Calculated properties

With r²SCAN+SOC, we obtain for the (100) face of Pd8Au2Te (space group C2/m, no. 12) (thickness t = 20.6 Å) an electronic density of states near the Fermi level (within about 0.2 eV) of 0.705 states/eV per atom.

With r²SCAN+D3(BJ)-ATM+SOC, we obtain for an As-on-Ge substitution (As_Ge) (4-fold site) in Sr2Ir4InGe3 (space group C222, no. 21) (sublattice concentration 1/9) an electronic density of states near the Fermi level (within about 0.4 eV) of 0.434 states/eV per atom.